DFT results

| Formula | Space group | Theory | Enthalpy of formation [eV/atom] |
|---|---|---|---|
| Nb2Sc4Ge3C3 | C2/c | DFT (r2SCAN) | -0.78 |
| RuS3Cl8 | P-1 | r2SCAN+rVV10 | -0.51 |
| NiMg2Ge | P63/mmc | DFT (r2SCAN) | -0.26 |
| Rh3TeBr7 | P3m1 | r2SCAN+rVV10 | -0.55 |
| HfAg6F12 | R-3 | DFT (r2SCAN) | -1.97 |
| AlMnAg2Se4 | I-4 | r2SCAN+rVV10 | -0.57 |
| CuNi3Sc2 | P63/mmc | DFT (r2SCAN) | -0.43 |
| GaNi6V | P4/mmm | DFT (r2SCAN) | -0.28 |
| ThCr2Si2-type Ni2SmAs2 | - | DFT (r2SCAN) | -0.86 |
| Pd3Ca2As2 | C2/m | DFT (r2SCAN) | -0.87 |
| Cr2AsTe6 | P-31m | r2SCAN+rVV10 | -0.23 |
| ammonium aluminium borohydride | Fddd | r2SCAN+rVV10 | -0.17 |
| PuNa3K3I8 | R-3m | r2SCAN+U | -1.56 |
| Zr3RhCu2 | P4/mmm | DFT (r2SCAN) | -0.35 |
| Al3ZnLa2 | P63/mmc | DFT (r2SCAN) | -0.48 |
| La2HTe2F | P-6m2 | DFT (r2SCAN) | -2.27 |
| Co2CrW | P4/mmm | DFT (r2SCAN) | 0.23 |
| Ga8Pd3Sr3 | C2/m | DFT (r2SCAN) | -0.58 |
| NiH2I2 | C2/m | r2SCAN+U+rVV10 | -0.15 |
| NpSc3K3S8 | R-3m | r2SCAN+rVV10 | -1.99 |
| Na3Cr2VO6 | C2/m | r2SCAN+U | -2.29 |
| RaFe2P4O14 | P-1 | r2SCAN+U | -2.49 |
| C8H14I2N2 | Cmce | r2SCAN+rVV10 | -0.17 |
| Ir9Rh2Co | P4/mmm | DFT (r2SCAN) | 0.01 |
| C14H18ClNO2 | P-1 | r2SCAN+rVV10 | -0.19 |
| ZnRh2V | Fm-3m | DFT (r2SCAN) | -0.49 |
| ScFe2Si2 | I4/mmm | DFT (r2SCAN) | -0.54 |
| NpSeBr | Pmmn | r2SCAN+rVV10 | -1.85 |
| SrPtAl9 | P63/mmc | DFT (r2SCAN) | -0.38 |
| Zn5Co5Sc2 | Pmmm | DFT (r2SCAN) | -0.13 |
| Pu2AgK3O9 | P-3m1 | DFT (r2SCAN) | -2.11 |
| VLi2PN4 | I-4 | DFT (r2SCAN) | -0.95 |